Simulation summary

Compound & Case & Theory & Remark & Result \\
\hline
WF6 adsorbed on GaN(0001), with three F for every four top Ga atoms & coverage 0.95 per nm², intact & HSE06-D3//r2SCAN+rVV10 & not checked against measurements; the slab has an unscreened polarization field; a bond of the surface opens & adsorbate binding energy E$_{b}$ (more negative = stronger binding) -1.19 eV \\
HI adsorbed on Ir(111) precovered with 13.6 F per nm² & 1.03 nm² cell & rev-vdW-DF2 & this method missed its lab check on clean surfaces; an adsorbed state may be short-lived & adsorption energy ΔE$_{ads}$ (exothermic negative) -1.59 eV \\
(CH3)2NNH2 adsorbed on Mo(110) precovered with 10.7 F per nm² & 1.12 nm² cell & optB88-vdW//rev-vdW-DF2 & the same calculation in rev-vdW-DF2 missed its lab check on clean surfaces; the layer rearranges into a higher form than its reference, and a lower one may exist; the layer has a lower arrangement that the search missed & adsorption energy ΔE$_{ads}$ (exothermic negative) -2.13 eV; change in adsorption energy relative to the clean surface (positive = weaker binding) -0.33 eV \\
Ru(PhEt)(chd) adsorbed on Ru(10-15) precovered with 5.9 O per nm² & 1.69 nm² cell, PhEt: ethylbenzene, chd: 1,3-cyclohexadiene & rev-vdW-DF2 & this method missed its lab check on clean surfaces; a bond is so stretched that an adsorbate may be little more than its pieces; the layer rearranges into a higher form than its reference, and a lower one may exist; the search may have missed a lower arrangement of the layer & adsorption energy ΔE$_{ads}$ (exothermic negative) -3.28 eV \\
EtCOOH adsorbed on bare monoclinic HfO2(-111) & not dissociated, surface concentration 0.76E14 cm-2 & RPBE-D3//r2SCAN+rVV10 & at best metastable, as a reacted form is lower in r2SCAN+rVV10; a bond of the surface opens & adsorbate binding energy E$_{b}$ (more negative = stronger binding) -1.27 eV \\